DFT results

With DFT-r2SCAN, we obtain for CuAu4Zn2Sn (R-3m) an interband ε2 (3 eV) of 6.5 and an interband ε2 (5 eV) of 4.8. With DFT-r2SCAN, we obtain for trigonal AlPd$_{3}$Li$_{2}$ (#164) a permittivity at 633 nm (ε1) of -11 and a permittivity at 633 nm (ε2) of 15. With r2SCAN with spin–orbit coupling, we obtain for hexagonal CuSr$_{2}$LiP$_{2}$ (#187) a valence spin splitting of 0.00 meV and a conduction spin splitting of 4 meV. With r2SCAN+U+rVV10, we obtain for monoclinic VCdTlCl$_{6}$ (#15) a sizes of spin moments (with spin-orbit coupling, V) of 1.75 μB. Calculations on monoclinic TaSmCa$_{2}$O$_{6}$ (#7) with DFT-r2SCAN (remark: 4f levels left out) yield a theoretical least direct gap of 5.02 eV, a theoretical band gap with spin-orbit coupling of 4.83 eV and a theoretical least direct gap with spin-orbit coupling of 4.91 eV. With DFT-r2SCAN, we obtain for tetragonal Al$_{2}$Zr$_{2}$Mg (#127) an interband ε2 (3 eV) of 9.7 and an interband ε2 (5 eV) of 11. Calculations on monoclinic GeO$_{2}$ (#15) with r2SCAN shifted to the HSE06 gap yield a refractive index at 589 nm (at 56° from a) of 1.51, a refractive index at 589 nm (at 34° from c) of 1.52 and a refractive index at 589 nm (along b) of 1.53. In experiments on GeO2 (α-quartz type, P3121), the refractive index is 1.695 (in the basal plane). Calculations on triclinic C$_{24}$H$_{20}$I$_{2}$N$_{4}$O$_{10}$ (#2) with r2SCAN+rVV10 yield a field gradient Vzz (I) of 109 ×10²¹ V/m², a field gradient's asymmetry (I) of 0.09, a quadrupole coupling size (I) of 1812 MHz and a highest NQR line (I) of 543 MHz.